Computed values

Zr4Mo2C3P3 in C2/c by r2SCAN -> Mo–C nearest-neighbor distance 2.16 Å, Zr–C nearest-neighbor distance 2.31 Å, Mo–P nearest-neighbor distance 2.58 Å
orthorhombic PdNiNb in #63 by r2SCAN -> Nb–Ni nearest-neighbor distance 2.57 Å, Ni–Pd nearest-neighbor distance 2.69 Å
La3CoBi in Cmmm by r²SCAN+rVV10 -> La–Co nearest-neighbor distance 2.48 Å, La–Bi nearest-neighbor distance 3.52 Å
tetragonal Ga2PdV in #123 by r2SCAN -> Pd–Ga nearest-neighbor distance 2.68 Å, V–Ga nearest-neighbor distance 2.74 Å
monoclinic C23H16 in #4 by r²SCAN+rVV10 -> C–H nearest-neighbor distance 1.08 Å, NN C–C separation 1.37 Å
Rh5Pt3 in Cmmm by r2SCAN -> Rh–Pt nearest-neighbor distance 2.70 Å
monoclinic PuTlNa2Br8 in #10 by r²SCAN+U -> Tl–Br nearest-neighbor distance 2.67 Å, Pu–Br nearest-neighbor distance 2.82 Å, Na–Br nearest-neighbor distance 2.88 Å
tetragonal InZn2Pd5Y2 in #127 by r2SCAN -> Pd–Zn nearest-neighbor distance 2.50 Å, Y–Zn nearest-neighbor distance 2.79 Å, Pd–In nearest-neighbor distance 2.84 Å